compound, symmetry, system, theory, remark, result
Sc6Hf2N7, #164, -, DFT (PBEsol), -, formation energy from the elements -1.93 eV atom⁻¹
Mn4Si3P, R3, -, r2SCAN meta-GGA, -, net magnetic moment μ 0.90 Bohr magnetons per atom
ScOs3Be2Al6 (10-10), #191, -, r2SCAN meta-GGA, -, surface energy 1.99 J/m^2
WB4 (10-10), #194, -, r2SCAN meta-GGA, -, surface energy 2.97 J/m^2
BaHgSe2, Cmc21, -, r2SCAN meta-GGA, -, mass per unit volume 6.30 g/cm^3; decomposition energy ΔEd (compound minus competing phases) 13 meV per atom; cohesive energy 3.24 eV atom⁻¹
LaPd5 (11-21), #191, -, r2SCAN meta-GGA, -, E_vac − EF 4.30 eV
LiSr7Cu24O32, Cmm2, -, r²SCAN+U, the magnetic order is undecided, net magnetic moment μ 0.00 Bohr magnetons per atom
Ti16Ge5N12, P-6m2, (0001) surface, r2SCAN meta-GGA, "on (0001), next to Ge", r2SCAN H2O(g) dissociative chemisorption barrier 0.44 eV; r2SCAN H2O* dissociation barrier 0.55 eV; r2SCAN transition-state energy for H2O dissociation 0.44 eV; r2SCAN final-state (FS) energy of H2O split into neighbouring adsorbates -0.48 eV
CsRu2Au2Ga4, I4/mmm, -, r²SCAN+rVV10, -, formation energy from the elements -0.20 eV atom⁻¹
Lu2FeIr5B2, #127, -, r2SCAN meta-GGA, -, bulk modulus B 237 GPa
HfSb2, #63, -, r²SCAN+rVV10, -, mass per unit volume 9.52 g/cm^3; decomposition energy ΔEd (compound minus competing phases) 124 meV per atom; cohesive energy 4.46 eV atom⁻¹; N(EF) 0.34 per eV per atom
CoBe, Pm-3m, "(110) surface, no spin", r2SCAN meta-GGA, -, surface energy 3.04 J/m^2
FeGeSi30 (010), #1, spin polarization neglected, r2SCAN meta-GGA, -, surface energy 1.40 J/m^2
KSc3As2Te2, #166, -, r2SCAN meta-GGA, -, mean atomic volume 25.8 Å³ per atom
Mo2Ga2C, #194, -, r2SCAN meta-GGA, -, mass per unit volume 7.89 g/cm^3; decomposition energy ΔEd (compound minus competing phases) 22 meV per atom; cohesive energy 5.06 eV atom⁻¹; N(EF) 0.35 per eV per atom
δ-Pd2Al3, #164, -, MS2, -, mean atomic volume 15.8 Å³ per atom